Simulation summary

PBEsol gives a neutral vanadium antisite on the Ti site in Ti2V2C3N (space group #166) (pure-element reservoirs, 32-atom supercell) a formation enthalpy of 1.23 eV.

PBEsol predicts that a neutral In vacancy (next to 1 Co and 8 In) in CoIn8 (space group P31m) (27-atom cell, In-rich) has a formation enthalpy of 0.68 eV.

r2SCAN predicts that a neutral O interstitial in ScIn2GaO6 (space group Cm) (30-atom cell, from the pure elements) has a formation enthalpy of 1.26 eV.

r2SCAN predicts that a neutral Cr vacancy defect (Vac_Cr) in Ta2CrC3 (space group #164) (pure-element reservoirs, 48-atom supercell) has a formation enthalpy of 3.88 eV.